{"formula": "A-type lanthanum oxide", "case": "F_O-Al_La associate, charge +1, at a 6-fold site of O, Cs symmetry, local vibrational mode: the 3rd highest of 4, mostly of atoms other than the defect's Al and F", "xc": "r2SCAN", "remark": "its lab check passed, but had no case like this", "harmonic wavenumber shift Δν for ¹⁸O-for-¹⁶O substitution at one oxygen atom 1.81 Å from the defect's aluminum [cm^-1]": -12.5}
{"formula": "zinc-blende GaAs", "sg": "F-43m", "case": "Mg on Ga's site next to Si on Ga's site, charge 0, Cs symmetry, local vibrational mode: the 4th highest of 6", "xc": "r2SCAN", "²⁴Mg → ²⁶Mg isotope shift of the harmonic frequency (defect Mg atom substituted) [cm^-1]": -9.9}
{"formula": "gallium nitride", "case": "Mn_Ga-Li_Ga associate, charge -1, Cs symmetry, local vibrational mode: the 5th highest of 7, in a phonon gap", "xc": "r2SCAN", "remark": "its lab check passed, but had no case like this", "change in harmonic vibrational wavenumber on substituting ⁶Li for ⁷Li in the defect [cm^-1]": 9.5, "harmonic ¹⁴N → ¹⁵N isotope shift for an N atom 2.02 Å from the defect Li atom [cm^-1]": -3.1}
{"formula": "2H-tungsten disulfide", "case": "Hᵢ-V_W associate, 2H polytype, at the measured lattice, charge 0, Cs symmetry, local vibrational mode: the 2nd highest of 3, a bend or wag of H across its bond to S", "xc": "r2SCAN", "deuterium isotopic shift Δν in the harmonic approximation (D substituted for the defect H) [cm^-1]": -197.3, "harmonic isotopic frequency ratio ω_H/ω_D (D substituted for the H atom of the defect)": 1.384, "vibrational isotope shift Δν in the harmonic approximation with one S lying 1.35 Å from the defect's H changed from ³²S to ³⁴S [cm^-1]": -0.7}
{"formula": "low quartz (silica)", "case": "Cuᵢ-C_Si associate, charge 0, C1 symmetry, local vibrational mode: the 3rd highest of 3, in a phonon gap", "xc": "r2SCAN", "remark": "its lab check passed, but had no case like this", "harmonic isotope shift ν(¹³C) − ν(¹²C) for substitution of the defect C atom [cm^-1]": -12.6}
{"formula": "silicon", "case": "Fᵢ-S_Si associate, charge 0, C1 but nearly Cs symmetry, local vibrational mode: the only one, mainly a stretch of Si-F", "xc": "r2SCAN", "remark": "a nearby empty level may soften the modes too much", "²⁸Si→³⁰Si isotope shift of the harmonic frequency for one Si atom 1.62 Å from the defect's F [cm^-1]": -9.9}
{"formula": "magnesium oxide", "case": "Li_Mg-B_Mg associate, charge 0, Cs symmetry, local vibrational mode: the highest of 4", "xc": "r2SCAN", "remark": "its lab check passed, but had no case like this", "¹¹B→¹⁰B isotope shift of the harmonic frequency for the defect's B atom [cm^-1]": 44.2}
{"formula": "bixbyite In2O3", "sg": "Ia-3", "case": "Li on In's site, charge 0, C2 symmetry, local vibrational mode: the 3rd highest of 3, in a phonon gap", "xc": "r2SCAN", "remark": "its lab check passed, but had no case like this; may lie within the host's longitudinal optical band", "change in harmonic vibrational wavenumber on substituting ⁶Li for ⁷Li in the defect [cm^-1]": 0.7, "change in harmonic vibrational frequency upon ¹⁸O labeling of the ¹⁶O atom of the defect [cm^-1]": -2.2}
{"formula": "4H-SiC", "sg": "P63mc", "case": "Cl on C's site next to Si on C's site, 4H polytype, charge +2, Cs symmetry, local vibrational mode: the 2nd highest of 2, in a phonon gap", "xc": "r2SCAN", "remark": "its lab check passed, but had no case like this", "isotopic shift Δν in the harmonic approximation (³⁰Si relative to ²⁸Si at the Si atom of the defect) [cm^-1]": -10.2}
{"formula": "wurtzite ZnO", "sg": "P63mc", "case": "Li on Zn's site next to Si on Zn's site, charge +1, Cs symmetry, local vibrational mode: the 6th highest of 8 found about its light atoms, in a phonon gap", "xc": "r2SCAN", "remark": "its lab check passed, but had no case like this; further local modes may be missing", "harmonic wavenumber shift Δν for ¹⁸O-for-¹⁶O substitution at one oxygen atom 1.95 Å from the defect's lithium [cm^-1]": -6.6}
{"formula": "zinc-blende InP", "sg": "F-43m", "case": "N on P's site next to P on In's site, charge 0, C3v symmetry, local vibrational mode: the 7th highest of 7 found about its light atoms, shared by the defect's P and N, in a phonon gap", "xc": "r2SCAN", "remark": "its lab check passed, but had no case like this; further local modes may be missing", "harmonic ¹⁴N → ¹⁵N isotope shift for the defect N atom [cm^-1]": -1.0}
{"formula": "gallium phosphide", "case": "V_P-N_P associate, charge +3, Cs symmetry, local vibrational mode: the 3rd highest of 3", "xc": "r2SCAN", "harmonic ¹⁴N → ¹⁵N isotope shift for the defect N atom [cm^-1]": -11.6}
{"formula": "theta-Al2O3", "sg": "C2/m", "case": "vacancy of Al next to interstitial H, charge 0, C1 symmetry, local vibrational mode: the only one, mainly a stretch of O-H", "xc": "r2SCAN", "deuterium isotopic shift Δν in the harmonic approximation (D substituted for the defect H) [cm^-1]": -1009.8, "harmonic isotopic frequency ratio ω_H/ω_D (D substituted for the H atom of the defect)": 1.374, "harmonic wavenumber shift Δν for ¹⁸O-for-¹⁶O substitution at one oxygen atom 0.97 Å from the defect's hydrogen [cm^-1]": -11.9}
{"formula": "zinc telluride", "case": "Hᵢ-Cl_Te associate, charge 0, C2v symmetry, local vibrational mode: the 3rd highest of 4, a bend or wag of H across its bonds to Zn and Zn", "xc": "r2SCAN", "deuterium isotopic shift Δν in the harmonic approximation (D substituted for the defect H) [cm^-1]": -162.6, "harmonic isotopic frequency ratio ω_H/ω_D (D substituted for the H atom of the defect)": 1.406}
{"formula": "aluminum nitride", "case": "Si_Al-Ga_Al associate, charge -1, Cs symmetry, local vibrational mode: the only one, mainly a stretch of N-Si", "xc": "r2SCAN", "isotopic shift Δν in the harmonic approximation (³⁰Si relative to ²⁸Si at the Si atom of the defect) [cm^-1]": -6.6, "harmonic ¹⁴N → ¹⁵N isotope shift for an N atom 1.68 Å from the defect Si atom [cm^-1]": -23.1}
{"formula": "zinc-blende SiGe", "sg": "F-43m", "case": "B on Ge's site next to P on Ge's site, an ordered alloy, charge 0, Cs symmetry, local vibrational mode: the 2nd highest of 10", "xc": "r2SCAN", "¹¹B→¹⁰B isotope shift of the harmonic frequency for the defect's B atom [cm^-1]": 23.4}